First-principles data

Task: estimate the HSE06 result for the (11-20) surface of K5AuP2 (R-3m) (11.1 Å film).
Answer: calculated smallest direct gap 0.657 eV

Task: estimate the r2SCAN result for the (100) facet of Fe4Co3Pd (I4/mmm) (7.7 Å film).
Answer: magnetic moment 2.3 μB/atom

Q: What does r2SCAN give for a neutral carbon-on-nitrogen antisite in CsNiC2N2Br (I4/mmm) (28-atom cell) (remark: doubtful: the result may have an error that comes from the set-up or the analysis)?
A: The mean outward shift of the defect site's first shell of neighbours is -0.136 Å and the largest shift of a host atom is 0.200 Å.

Q: What does HSE06 give for Be12Mo (I4/mmm)?
A: The density of states within about 0.4 eV of the Fermi level is 0.124 states/eV per atom.

Q: What does PBEsol give for substitutional bromine on the fluorine site (site 1 of 2) in Fr2KCdF6 (I4/m) (1 in 18) (remark: doubtful: the average over energy may be far from the value at the Fermi level itself, and can even change the other way)?
A: The density of states within about 0.4 eV of the Fermi level is 0.692 states/eV per atom.

Task: estimate the MACE-MPA-0 (machine-learned potential) result for NaCl-type CeO.
Answer: volume 15 Å³/atom

Q: What does r²SCAN+D3(BJ) give for substitutional gallium on the boron site (site 1 of 2) in BS2 (P2_1/c) (1 in 16)?
A: The lattice constant a is 6.907 Å, the lattice constant b is 10.62 Å, the lattice constant c is 7.717 Å, the mean distance from the doped site to its 3 nearest neighbours is 2.173 Å and the change in volume per atom is 1.919 %.

Task: estimate the PBEsol result for substitutional lanthanum on the plutonium site in PuFe3B2 (P6/mmm) (16.7% La) (remark: doubtful).
Answer: lattice constant a 5.112 Å, lattice constant c 2.801 Å, mean distance from the doped site to its 20 nearest neighbours 2.954 Å and change in volume per atom 1.153 %